Relaxed structures from a DFT study of Cu on In's site at the perfect screw dislocation in InP (F-43m)

They can include metastable forms and reference structures, such as a clean host or a free molecule. Learned potentials proposed many of the starting structures, and made any amorphous part.

The defect in the dipole's cell (CuIn287P288, charge +1, net moment 1 μB), relaxed in r2SCAN:
576
Lattice="22.1075 -20.4519 2.0873 21.4886 20.4519 -2.0897 0 0 16.707" pbc="T T T"
In 31.324 10.639 -1.035
P 14.398 9.727 -0.793
P 28.903 9.829 -0.806
In 14.391 7.169 -0.7
P 26.496 6.434 -0.615
P 21.65 9.806 -0.573
In 16.805 10.595 -0.636
In 24.059 10.676 -0.621
P 16.802 13.152 -0.603
In 26.464 14.103 -0.648
P 19.252 6.378 -0.542
In 21.658 7.25 -0.527
P 24.052 13.234 -0.546
In 19.208 14.024 -0.513
In 19.28 3.826 -0.381
P 19.185 16.578 -0.35
In 21.585 17.462 -0.33
In 17.101 0.408 -0.04
In 42.369 0.419 0.023
P 21.495 20.007 -0.031
In 6.024 0.497 0.105
P 26.77 -3.781 0.426
In 14.698 -3.073 0.414
P 5.919 3.036 0.415
In 37.42 3.759 0.43
In 29.17 -2.869 0.53
P 35.009 2.856 0.587
P 12.347 -4.048 0.737
In 8.328 3.849 0.68
In 12.285 -6.565 0.814
P 8.33 6.418 0.786
P 31.625 -7.202 0.871
In 32.554 7.209 0.889
P 10.748 9.783 1.024
P 32.548 9.771 1.015
In 10.747 7.214 1.135
P 9.838 -7.255 1.176
In 34.015 -6.333 1.225
In 30.132 3.806 1.176
P 30.141 6.38 1.203
In 13.169 10.601 1.247
P 33.959 -3.721 1.308
In 27.694 10.694 1.308
P 13.231 2.891 1.382
P 15.616 6.341 1.423
P 27.697 13.256 1.405
P 11.152 -0.614 1.522
In 18.025 7.205 1.529
In 25.278 7.279 1.477
P 18.018 9.763 1.467
P 25.28 9.837 1.456
In 20.427 10.633 1.517
In 15.575 14.011 1.464
P 4.945 -3.789 1.637
In 36.409 -3.004 1.632
In 7.343 -2.879 1.559
P 27.731 3.023 1.605
In 15.627 3.782 1.586
P 22.873 6.407 1.569
P 20.417 13.19 1.573
In 22.824 14.062 1.561
P 20.493 2.967 1.738
In 22.89 3.853 1.721
P 22.791 16.615 1.739
P 36.201 -0.455 1.948
In 27.767 0.483 1.946
In 13.46 0.383 2.006
P 18.203 -0.465 2.116
P 25.396 -0.415 2.075
In 20.593 0.423 2.065
In 38.664 0.391 2.077
In 2.386 0.455 2.078
P 7.239 -0.357 2.17
P 20.809 -17.485 2.397
In 23.211 -16.599 2.409
P 23.106 -3.833 2.401
In 18.28 -3.015 2.389
P 15.882 -3.895 2.527
In 25.507 -2.956 2.461
P 38.647 2.929 2.488
In 4.72 3.875 2.521
P 23.183 -14.044 2.562
In 18.334 -13.256 2.598
In 25.59 -13.176 2.645
In 20.737 -9.822 2.614
P 20.728 -7.263 2.561
In 23.134 -6.389 2.574
P 15.922 -14.131 2.697
P 18.328 -10.697 2.663
P 25.588 -10.614 2.676
P 27.999 -7.178 2.735
In 15.891 -6.45 2.664
P 30.438 -3.75 2.743
In 11.037 -3.021 2.696
In 27.995 -9.741 2.822
P 9.555 3.125 2.84
In 33.833 3.76 2.793
In 13.484 -9.865 2.875
P 13.486 -7.31 2.917
In 30.418 -6.337 2.924
P 33.78 6.326 2.929
In 9.486 0.589 3.089
In 31.331 10.658 3.138
P 35.275 -7.288 3.289
In 8.627 -6.336 3.309
P 31.359 3.112 3.327
P 11.984 6.349 3.274
In 28.917 7.25 3.319
In 11.989 3.776 3.396
P 14.378 9.77 3.383
P 28.915 9.816 3.36
P 8.663 -3.762 3.511
In 32.815 -3.07 3.536
In 14.392 7.203 3.476
In 16.795 10.611 3.538
In 26.459 14.093 3.523
P 19.241 6.359 3.635
P 26.502 6.428 3.555
In 21.647 7.238 3.65
P 21.644 9.795 3.603
In 24.053 10.667 3.555
P 16.785 13.172 3.566
P 24.049 13.223 3.628
P 37.669 -3.881 3.684
P 16.852 2.921 3.723
In 26.505 3.876 3.7
In 19.196 14.036 3.663
In 3.705 -2.953 3.772
In 40.075 -3.012 3.829
P 24.112 3 3.823
In 19.259 3.802 3.799
P 19.164 16.592 3.827
In 21.569 17.472 3.851
P 39.986 -0.462 4.095
In 16.895 0.384 4.141
In 24.19 0.457 4.136
In 31.069 0.769 4.083
P 3.537 -0.419 4.157
P 21.815 -0.443 4.161
P 28.893 -0.421 4.156
In 35.28 0.412 4.223
In 42.385 0.421 4.153
In 5.909 0.454 4.245
P 21.462 20.018 4.153
P 14.457 -0.487 4.252
P 24.427 -17.452 4.477
In 19.574 -16.649 4.506
P 19.495 -3.873 4.486
In 21.892 -2.99 4.468
In 19.517 -6.428 4.646
P 26.73 -3.794 4.609
In 14.632 -3.033 4.588
P 5.945 3.016 4.594
In 37.445 3.788 4.632
P 19.552 -14.091 4.671
P 26.802 -14.021 4.74
In 21.961 -13.213 4.656
P 21.952 -10.655 4.705
P 17.113 -7.303 4.737
P 24.352 -7.224 4.684
In 14.713 -13.285 4.822
In 17.118 -9.859 4.766
In 24.362 -9.785 4.751
In 26.759 -6.357 4.793
In 29.144 -2.96 4.751
P 32.996 -0.654 4.832
P 35.038 2.904 4.832
In 29.21 -13.172 4.929
P 14.711 -10.733 4.92
P 29.207 -10.615 4.926
P 12.192 -3.781 4.886
In 8.327 3.962 4.902
In 12.229 -6.375 4.982
P 8.316 6.496 4.978
P 31.633 -7.251 5.053
In 32.564 7.212 5.069
In 31.628 -9.814 5.162
P 10.751 9.79 5.207
P 32.549 9.774 5.184
In 10.754 7.226 5.312
P 9.832 -7.226 5.355
In 34.083 -6.571 5.404
P 30.131 6.44 5.409
P 34.146 -4.045 5.495
In 30.088 3.906 5.524
In 13.172 10.592 5.47
In 27.686 10.683 5.47
P 13.214 2.829 5.594
P 15.606 6.321 5.593
P 18.014 9.76 5.635
P 25.275 9.826 5.628
P 27.68 13.24 5.579
In 7.365 -2.926 5.71
P 22.872 6.402 5.742
In 18.016 7.198 5.704
In 25.277 7.27 5.654
In 20.424 10.633 5.69
P 20.418 13.193 5.742
In 15.582 13.99 5.664
In 22.828 14.068 5.733
P 4.952 -3.805 5.808
In 36.506 -3.072 5.809
P 27.702 3.028 5.806
In 15.613 3.754 5.773
P 20.496 2.965 5.91
In 22.893 3.849 5.9
P 22.802 16.624 5.906
In 9.461 0.551 6.042
P 18.198 -0.478 6.211
P 36.571 -0.529 6.174
In 20.581 0.419 6.203
In 27.712 0.497 6.225
P 7.122 -0.419 6.298
P 25.35 -0.414 6.273
In 38.909 0.405 6.26
In 2.37 0.453 6.289
In 13.357 0.346 6.439
In 18.265 -3.023 6.547
P 20.804 -17.488 6.566
In 23.206 -16.607 6.578
P 23.101 -3.834 6.589
P 23.182 -14.052 6.736
P 20.726 -7.262 6.746
P 15.87 -3.908 6.658
In 25.499 -2.954 6.658
P 38.691 2.93 6.665
In 4.715 3.874 6.671
In 18.339 -13.245 6.778
In 25.589 -13.181 6.823
P 18.329 -10.688 6.849
In 20.738 -9.819 6.795
In 15.888 -6.462 6.822
In 23.132 -6.39 6.758
P 15.928 -14.111 6.892
P 25.579 -10.624 6.851
P 27.983 -7.214 6.906
P 30.417 -3.826 6.908
In 13.481 -9.864 7.012
In 27.991 -9.774 6.994
P 13.475 -7.308 7.012
P 9.543 2.986 6.97
In 33.738 3.777 7.015
In 30.401 -6.389 7.095
In 11.042 -3.13 7.127
P 32.989 -0.665 7.07
P 33.77 6.341 7.119
In 31.324 10.642 7.318
P 11.969 6.342 7.449
In 8.606 -6.358 7.498
In 32.853 -3.185 7.492
P 31.338 2.942 7.531
In 11.94 3.775 7.548
In 28.888 7.3 7.515
P 28.898 9.846 7.539
P 35.275 -7.301 7.561
P 11.153 -0.614 7.611
P 14.395 9.726 7.566
P 8.613 -3.799 7.724
P 26.49 6.43 7.739
In 14.39 7.168 7.655
In 16.804 10.592 7.719
In 24.059 10.674 7.73
In 26.463 14.101 7.701
P 19.252 6.377 7.81
In 21.659 7.248 7.827
P 21.649 9.804 7.778
P 16.801 13.149 7.752
P 24.051 13.232 7.805
In 19.206 14.024 7.843
P 37.673 -3.906 7.916
In 3.718 -2.939 7.94
P 16.887 2.936 7.904
In 26.496 3.879 7.91
In 40.072 -3.022 8.03
P 24.1 3.001 8.01
In 19.282 3.824 7.976
P 19.183 16.578 8.008
In 21.584 17.463 8.026
In 35.195 0.349 8.163
P 3.619 -0.4 8.335
P 21.752 -0.438 8.345
P 28.913 -0.422 8.313
In 17.107 0.408 8.315
In 24.135 0.457 8.327
P 21.494 20.008 8.329
P 14.775 -0.531 8.404
P 40.003 -0.478 8.361
In 42.386 0.42 8.371
In 6.021 0.496 8.459
In 21.867 -2.985 8.644
In 31.26 0.532 8.576
P 24.419 -17.449 8.654
In 19.599 -16.63 8.687
P 19.468 -3.866 8.66
P 19.564 -14.08 8.847
In 21.971 -13.209 8.831
In 19.502 -6.422 8.824
P 26.74 -3.809 8.783
In 14.699 -3.072 8.767
P 5.918 3.035 8.769
In 37.421 3.757 8.789
P 26.805 -14.02 8.917
P 21.958 -10.653 8.882
In 17.104 -9.85 8.946
In 24.366 -9.785 8.929
P 17.094 -7.291 8.917
P 24.355 -7.228 8.862
In 29.145 -2.931 8.898
In 14.7 -13.259 9.007
In 26.763 -6.364 8.966
P 35.017 2.833 8.964
In 8.327 3.848 9.034
In 29.207 -13.151 9.14
P 14.687 -10.697 9.097
P 29.212 -10.595 9.117
P 12.348 -4.046 9.09
P 8.329 6.416 9.142
P 31.632 -7.228 9.236
In 12.286 -6.564 9.167
In 31.639 -9.797 9.347
In 32.556 7.231 9.256
P 10.748 9.778 9.386
P 32.553 9.791 9.37
P 9.839 -7.252 9.527
In 10.746 7.211 9.493
In 34.034 -6.398 9.605
In 30.125 3.943 9.62
P 30.121 6.478 9.57
In 13.171 10.588 9.618
P 34.009 -3.808 9.715
P 13.232 2.892 9.737
In 27.692 10.702 9.662
P 15.617 6.341 9.778
In 25.28 7.282 9.838
P 18.019 9.763 9.822
P 25.28 9.839 9.808
P 27.697 13.263 9.756
In 15.582 13.998 9.83
In 7.341 -2.879 9.912
P 11.153 -0.613 9.874
In 15.629 3.781 9.941
P 22.875 6.407 9.924
In 18.026 7.204 9.884
In 20.428 10.633 9.87
P 20.417 13.19 9.927
In 22.825 14.062 9.915
P 4.944 -3.791 9.989
In 36.445 -3.042 9.993
P 27.743 3.013 9.973
P 20.496 2.967 10.097
In 22.894 3.852 10.09
P 22.79 16.615 10.095
P 36.291 -0.494 10.327
P 25.338 -0.416 10.438
In 13.462 0.383 10.36
In 20.593 0.424 10.44
In 38.722 0.389 10.435
In 2.385 0.455 10.435
In 27.709 0.457 10.374
P 18.203 -0.464 10.477
P 7.238 -0.358 10.524
P 20.814 -17.485 10.749
In 18.281 -3.014 10.747
In 23.215 -16.598 10.761
P 23.093 -3.837 10.754
In 25.49 -2.953 10.817
P 38.661 2.927 10.839
P 23.184 -14.044 10.916
P 20.723 -7.266 10.915
In 23.128 -6.391 10.928
P 15.883 -3.892 10.882
In 4.721 3.877 10.875
In 18.334 -13.257 10.953
In 25.591 -13.176 10.999
P 18.326 -10.698 11.018
P 25.588 -10.614 11.029
In 20.735 -9.824 10.968
In 15.893 -6.446 11.019
In 11.039 -3.019 11.049
P 15.923 -14.134 11.054
P 28.001 -7.18 11.087
P 30.455 -3.754 11.08
In 13.488 -9.855 11.231
In 27.995 -9.741 11.175
P 9.554 3.125 11.194
In 33.795 3.779 11.157
P 13.489 -7.301 11.271
In 30.419 -6.331 11.274
P 33.791 6.346 11.285
In 9.485 0.588 11.441
In 31.284 0.601 11.497
In 31.332 10.672 11.495
P 11.984 6.349 11.631
P 35.28 -7.304 11.681
In 8.628 -6.332 11.661
P 31.357 3.137 11.685
In 28.905 7.291 11.702
P 14.382 9.764 11.749
P 28.911 9.848 11.724
In 11.989 3.775 11.751
In 14.394 7.199 11.835
P 8.664 -3.759 11.863
In 32.834 -3.024 11.875
P 26.501 6.433 11.915
In 16.799 10.607 11.896
In 24.056 10.668 11.91
P 16.789 13.167 11.932
In 26.462 14.093 11.879
P 19.243 6.36 11.99
In 21.649 7.239 12.005
P 21.647 9.796 11.957
P 24.051 13.225 11.981
In 19.199 14.034 12.021
P 37.677 -3.898 12.061
In 3.705 -2.955 12.126
P 16.853 2.922 12.078
In 26.526 3.877 12.055
In 40.077 -3.016 12.194
P 24.126 3.004 12.187
In 19.26 3.803 12.156
P 19.164 16.59 12.19
In 21.568 17.471 12.209
P 29.051 -0.338 12.447
P 39.991 -0.467 12.475
P 3.535 -0.42 12.514
P 21.832 -0.435 12.534
In 16.896 0.385 12.5
In 42.387 0.42 12.519
In 24.216 0.462 12.532
P 21.46 20.018 12.517
P 14.458 -0.485 12.607
In 35.297 0.399 12.55
In 5.907 0.454 12.599
P 24.428 -17.451 12.832
P 19.501 -3.868 12.843
In 21.898 -2.983 12.827
In 19.582 -16.644 12.858
P 26.738 -3.779 12.947
In 14.634 -3.03 12.944
P 5.945 3.018 12.948
P 19.557 -14.088 13.024
In 21.965 -13.209 13.01
P 24.358 -7.216 13.035
In 19.521 -6.422 13.002
In 29.132 -2.865 13.027
P 32.992 -0.601 12.992
In 37.45 3.792 12.978
P 26.804 -14.019 13.094
P 21.956 -10.65 13.058
In 17.123 -9.852 13.12
In 24.366 -9.777 13.103
P 17.118 -7.297 13.091
In 26.765 -6.339 13.138
In 14.718 -13.274 13.177
P 12.194 -3.776 13.24
P 35.055 2.902 13.161
In 29.211 -13.168 13.283
P 14.718 -10.722 13.273
P 29.208 -10.61 13.28
In 12.232 -6.368 13.337
In 8.327 3.965 13.256
P 8.317 6.499 13.331
P 31.629 -7.236 13.409
In 32.556 7.226 13.417
In 31.626 -9.801 13.518
P 32.552 9.787 13.537
P 10.75 9.799 13.561
P 9.833 -7.215 13.71
In 10.754 7.233 13.666
In 34.07 -6.537 13.775
In 30.135 3.886 13.843
P 30.135 6.44 13.76
In 13.169 10.605 13.826
In 27.687 10.688 13.839
P 34.119 -4.011 13.866
P 13.213 2.829 13.948
P 15.608 6.318 13.949
P 27.681 13.244 13.94
In 25.279 7.275 14.009
P 18.018 9.758 13.991
P 25.276 9.831 13.986
In 20.427 10.633 14.044
In 15.578 14 14.022
In 7.367 -2.925 14.063
In 15.613 3.752 14.127
P 22.873 6.407 14.099
In 18.017 7.197 14.058
P 20.423 13.191 14.097
In 22.832 14.067 14.087
P 4.954 -3.805 14.161
In 36.486 -3.071 14.168
P 27.738 3.031 14.152
P 20.498 2.967 14.266
In 22.896 3.853 14.251
P 22.806 16.623 14.26
In 9.461 0.551 14.394
P 36.537 -0.532 14.543
P 18.204 -0.475 14.569
P 25.479 -0.382 14.629
In 20.588 0.421 14.566
In 38.878 0.402 14.631
In 2.369 0.454 14.646
In 27.902 0.496 14.575
P 7.122 -0.418 14.651
In 13.354 0.346 14.793
P 20.807 -17.486 14.92
In 23.208 -16.604 14.932
P 23.125 -3.818 14.942
In 18.27 -3.019 14.903
P 15.874 -3.905 15.013
In 25.526 -2.924 15.003
P 38.689 2.932 15.016
In 4.716 3.876 15.025
P 23.185 -14.048 15.09
In 18.346 -13.239 15.132
In 20.745 -9.81 15.149
P 20.738 -7.252 15.1
In 23.145 -6.376 15.11
P 15.938 -14.106 15.242
In 25.592 -13.174 15.177
P 18.336 -10.682 15.202
P 25.583 -10.616 15.204
In 15.892 -6.458 15.177
P 30.384 -3.777 15.215
P 32.803 -0.472 15.219
In 27.994 -9.76 15.346
P 27.985 -7.197 15.254
P 9.543 2.987 15.323
In 33.746 3.787 15.317
In 13.485 -9.858 15.365
P 13.479 -7.302 15.366
In 30.394 -6.344 15.44
In 11.042 -3.129 15.482
P 33.776 6.35 15.459
In 32.778 -3.011 15.777
P 31.385 2.88 15.807
P 11.969 6.343 15.8
P 35.27 -7.287 15.919
In 8.606 -6.355 15.854
In 11.94 3.776 15.901
In 28.907 7.275 15.871
P 11.15 -0.613 15.966
Cu 31.012 0.672 15.973
P 8.613 -3.797 16.079
In 26.5 3.881 16.22
P 37.657 -3.897 16.279
In 3.721 -2.939 16.294
P 16.885 2.936 16.258
In 40.058 -3.021 16.387
P 24.107 3 16.358
In 35.059 0.378 16.452
P 39.981 -0.478 16.727
P 3.623 -0.4 16.688
P 21.792 -0.43 16.694
P 29.183 -0.332 16.711
In 24.19 0.453 16.657
P 14.771 -0.532 16.757
P 24.419 -17.448 17.009
In 19.599 -16.629 17.039
P 19.481 -3.86 17.014
In 21.882 -2.978 16.994
P 19.567 -14.078 17.201
In 21.974 -13.205 17.185
P 21.964 -10.647 17.235
P 24.369 -7.214 17.215
In 19.509 -6.417 17.177
P 26.807 -14.016 17.271
In 17.109 -9.846 17.299
In 24.372 -9.775 17.283
P 17.1 -7.287 17.27
In 26.778 -6.343 17.317
In 14.705 -13.255 17.354
P 14.691 -10.692 17.449
In 29.209 -13.144 17.493
P 29.214 -10.586 17.468
In 31.639 -9.778 17.697
